Computed values

r2SCAN+rVV10 gives arsenic telluride (Cm) a calculated smallest direct bandgap minus fundamental bandgap of an isolated layer of 0.12 eV, a monolayer ionization potential of 5.29 eV, a vacuum level difference across the freestanding monolayer of 0.39 eV, a calculated band gap shift of the free-standing single layer relative to the bulk of 1.56 eV and a net sheet magnetisation of a free-standing layer of 0 μB per nm².

r2SCAN+rVV10 predicts that La2GeBr2 (P-3m1) has a calculated smallest direct bandgap minus fundamental bandgap of an isolated layer of 0.04 eV, a monolayer ionization potential of 4.90 eV, a vacuum level difference across the freestanding monolayer of 0.00 eV, a calculated band gap shift of the free-standing single layer relative to the bulk of 0.09 eV and a net sheet magnetisation of a free-standing layer of 0 μB per nm².

r2SCAN+rVV10 gives La2GeI2 (R-3m) a calculated smallest direct bandgap minus fundamental bandgap of an isolated layer of 0.00 eV, a monolayer ionization potential of 5.07 eV, a vacuum level difference across the freestanding monolayer of 0.00 eV, a calculated band gap shift of the free-standing single layer relative to the bulk of 0.03 eV and a net sheet magnetisation of a free-standing layer of 0 μB per nm².

r2SCAN+D3 gives FeOCl-type zirconium nitride iodide a calculated smallest direct bandgap minus fundamental bandgap of an isolated layer of 0.00 eV, a monolayer ionization potential of 6.19 eV, a vacuum level difference across the freestanding monolayer of 0.00 eV, a calculated band gap shift of the free-standing single layer relative to the bulk of 0.09 eV and a net sheet magnetisation of a free-standing layer of 0 μB per nm².

rev-vdW-DF2 gives CsNaO (R-3m) a calculated smallest direct bandgap minus fundamental bandgap of an isolated layer of 0.14 eV, a monolayer ionization potential of 2.31 eV, a vacuum level difference across the freestanding monolayer of 0.00 eV, a calculated band gap shift of the free-standing single layer relative to the bulk of -0.62 eV and a net sheet magnetisation of a free-standing layer of 0 μB per nm².

r2SCAN+rVV10 predicts that Na2Hf(OH)6 (R-3) (orbitals: H Hf Na O) has a calculated smallest direct bandgap minus fundamental bandgap of an isolated layer of 0.00 eV, a monolayer ionization potential of 5.89 eV, a vacuum level difference across the freestanding monolayer of 0.00 eV, a calculated band gap shift of the free-standing single layer relative to the bulk of -0.38 eV and a net sheet magnetisation of a free-standing layer of 0 μB per nm².

r2SCAN+rVV10 gives Hf3Sn2Se8 (R-3m) a calculated smallest direct bandgap minus fundamental bandgap of an isolated layer of 0.00 eV, a monolayer ionization potential of 5.16 eV, a vacuum level difference across the freestanding monolayer of 0.00 eV, a calculated band gap shift of the free-standing single layer relative to the bulk of 0.88 eV and a net sheet magnetisation of a free-standing layer of 0 μB per nm².

r2SCAN+rVV10 gives Si(BO3)Cl (P-3) a calculated smallest direct bandgap minus fundamental bandgap of an isolated layer of 0.00 eV, a monolayer ionization potential of 8.32 eV, a vacuum level difference across the freestanding monolayer of 0.54 eV, a calculated band gap shift of the free-standing single layer relative to the bulk of 0.54 eV and a net sheet magnetisation of a free-standing layer of 0 μB per nm².